{"compound": "Nb10 Ta1", "space_group": "C2/m, No. 12", "system": "(001)-oriented surface, slab thickness = 14.1 Å", "method": "r2SCAN+SOC", "density of states within about 0.2 eV of the Fermi level [states/eV per atom]": 1.097}
{"compound": "F1 H1 Hg1 O1", "space_group": "Pmn2₁, No. 31", "method": "DFT-HSE06", "remark": "doubtful", "hole mass (harmonic mean over directions) [m_e]": 1.403}
{"compound": "Bi1 Ca1 Cl1 S2", "space_group": "C2/m, No. 12", "method": "DFT-PBEsol", "transverse speed of sound in a polycrystal [km/s]": 1.994, "elastic Debye temperature [K]": 223.9}
{"compound": "Co1 Fe1 Hf8 Zn2", "space_group": "I4/mmm, No. 139", "method": "DFT-PBEsol", "density of states within about 0.4 eV of the Fermi level [states/eV per atom]": 0.755, "spin polarisation near the Fermi level [%]": -4.95, "shear modulus (Hill average) [GPa]": 59.65, "Young's modulus (Hill average) [GPa]": 155.3, "highest zone-centre vibration of the computed cell [cm⁻¹]": 180.0, "largest spin moment on one atom [μB]": 0.735}